Within rev-vdW-DF2, Ru(cymene) adsorbed on Ru(10-15) (cymene: p-cymene) is found to have a Bader charge on the adsorbate (net) of -0.19 e, a ΔΦ upon adsorption (1 adsorbate per 1.69 nm²) of -0.91 eV and a highest harmonic vibrational frequency of the adsorbate of 3072 cm-1. Within rev-vdW-DF2, Rh(acac)3* on Rh(111) with 5.1 O* per nm² (1.57 nm² cell, acac: acetylacetonate) is found to have a Bader charge on the adsorbate (net) of -0.42 e, a Δφ on adsorption of -1.75 eV and a highest harmonic vibrational frequency of the adsorbate of 3113 cm-1. Within rev-vdW-DF2, Ni/Si-terminated NiSi(111) with adsorbed CH3C(CH2)NH is found to have a Bader charge on the adsorbate (net) of -1.82 e, a ΔΦ upon adsorption (1 adsorbate per 1.16 nm²) of -0.53 eV and a highest harmonic vibrational frequency of the adsorbate of 3428 cm-1. BCl2 adsorbed on Mo(111) was studied in rev-vdW-DF2, where its Bader charge on the adsorbate (net) equals -0.79 e, its ΔΦ upon adsorption (1 adsorbate per 1.2 nm²) equals 0.08 eV and its highest harmonic vibrational frequency of the adsorbate equals 641 cm-1.